Simulation summary

At the PBE level, Ti4Ru5Ni (No. 123) shows a density of states within about 0.2 eV of the Fermi level of 0.745 states/eV per atom and a spin polarisation near the Fermi level of -12.97 %.

At the PET-MAD-S 1.6 (machine-learned potential) level, zinc-blende SiGe (F-43m) (+1.6% biaxial strain in the (110) plane) shows a lowest optical phonon at the zone centre (negative if imaginary) of 396.4 cm⁻¹.